Simulation summary

Calculations on BaLaFe2O5 [P4/mmm] with DFT (r2SCAN) yield a density of 6.44 g/cm³, an energy above competing phases of 19 meV/atom and a cohesive energy of 5.82 eV/atom.
Calculations on LaCoMnO₆ [No. 149] with r2SCAN+U yield a density of 5.35 g/cm³ and an energy above competing phases of 86 meV/atom.
With DFT (r2SCAN), we obtain for Sc₂N [No. 166] a density of 3.61 g/cm³, a cohesive energy of 5.69 eV/atom and a states at Fermi level of 0.748 per eV per atom.
Calculations on Ba₈Sb₄H₂O [No. 139] with r2SCAN+rVV10 yield a density of 5.25 g/cm³, an energy above competing phases of 5 meV/atom and a cohesive energy of 3.87 eV/atom.
With DFT (PBE), we obtain for Co₂MnAl [No. 225] a density of 7.18 g/cm³, an energy above competing phases of -44 meV/atom, a cohesive energy of 4.69 eV/atom and a states at Fermi level of 0.41 per eV per atom.
Calculations on B20 manganese monosilicide with DFT (r2SCAN) yield a density of 5.83 g/cm³, an energy above competing phases of -16 meV/atom, a cohesive energy of 4.28 eV/atom and a states at Fermi level of 0.25 per eV per atom. When it is measured, the density is 5.9 g/cm³ (288 K).
Calculations on Cr₂O [No. 21] with DFT (r2SCAN) yield a density of 5.58 g/cm³, an energy above competing phases of 232 meV/atom and a cohesive energy of 4.38 eV/atom.
Calculations on NaMn₂GaO₄ [No. 121] with r2SCAN+U yield a density of 4.21 g/cm³ and an energy above competing phases of 26 meV/atom.
With DFT (r2SCAN), we obtain for NdMnSiH [P4/nmm] a density of 5.84 g/cm³, an energy above competing phases of -25 meV/atom and a states at Fermi level of 0.03 per eV per atom.
With r2SCAN+rVV10, we obtain for YMnAsO [No. 107] a density of 5.41 g/cm³, an energy above competing phases of 53 meV/atom, a cohesive energy of 5.56 eV/atom and a states at Fermi level of 0.12 per eV per atom.
With DFT (r2SCAN), we obtain for Ba₂TcO₄ [No. 139] a density of 6.67 g/cm³, an energy above competing phases of -25 meV/atom and a cohesive energy of 5.67 eV/atom.
With DFT (r2SCAN), we obtain for Mn₂AsP [No. 51] a density of 5.56 g/cm³, a cohesive energy of 3.64 eV/atom and a states at Fermi level of 0.425 per eV per atom.
With DFT (r2SCAN), we obtain for Co₅Si₂ [No. 166] a density of 7.86 g/cm³, an energy above competing phases of 9 meV/atom, a cohesive energy of 4.97 eV/atom and a states at Fermi level of 0.61 per eV per atom.
Calculations on Mn4Ir2TlTe2 [I4/mmm] with DFT (r2SCAN) yield a density of 9.16 g/cm³, a cohesive energy of 4.18 eV/atom and a states at Fermi level of 0.311 per eV per atom.
Calculations on MnNiAl [No. 123] with DFT (r2SCAN) yield a density of 6.27 g/cm³, a cohesive energy of 4.23 eV/atom and a states at Fermi level of 0.359 per eV per atom.
Calculations on MnNiAs [No. 131] with DFT (r2SCAN) yield a density of 7.00 g/cm³, a cohesive energy of 3.83 eV/atom and a states at Fermi level of 0.474 per eV per atom.